Simulation summary

When NiTa2O6 (Cmmm) is calculated with LDA+U (remark: not the ground state), the magnetic moment is 0.2 μ_B/atom.
We ran PBEsol+SOC on HCoOCl (P63mc) (spins parallel) and found that its magnetic moment is 0.7 μ_B/atom.
When HfZr₂VN₄ (No. 8) (+1.5% [100] uniaxial strain, lateral dimensions fixed) is calculated with DFT-PBEsol, the magnetic moment is 0.0 μ_B/atom.
We ran DFT (LDA) on MnIr₃Al₂ (No. 164) (spin spiral, turn angle 90°) and found that its magnetic moment is 0.0 μ_B/atom.
We ran DFT (LDA) on Mn₃GeSn₂ (No. 191) (AFM, alternating (0001) planes) and found that its magnetic moment is 0.0 μ_B/atom.
We ran mBEEF on Mg₇CuO₈ (No. 166) (under 15 GPa) and found that its magnetic moment is 0.1 μ_B/atom.
We ran DFT-HSE06 on IrCo3Ni (Imm2) (-2% biaxial strain in the (010) plane) and found that its magnetic moment is 0.0 μ_B/atom.
When TiNbO₄ (No. 119) is calculated with DFT-r2SCAN, the magnetic moment is 0.1 μ_B/atom.